Simulation summary

| Compound | Case | Theory | Remark | Initial-state O 1s binding-energy shift (relative to its element's mean in the defect-free film) [eV] | Initial-state O 1s binding-energy shift (relative to the same atom without the defect) [eV] |
|---|---|---|---|---|---|
| reduced-density amorphous InGaZnO4 (ρ = 4.75 g cm⁻³) | O atom (of a hydroxyl; neighbours Zn at 2.09 Å (which has 4 O), Zn at 2.11 Å (4 O), In at 2.26 Å (6 O); H at 0.975 Å; 0.98 Å from the defect) at interstitial H (charge +1; as a hydroxyl; nearest metals Zn at 2.4 Å, In at 2.5 Å, Zn at 2.6 Å, Ga at 3.3 Å and Ga at 3.7 Å) | r2SCAN | not checked against measurements; a learned potential made the glass; without the cell's charged background, about 0.2 eV higher per unit of positive charge; with the core hole its sign may differ | 0.93 | 1.69 |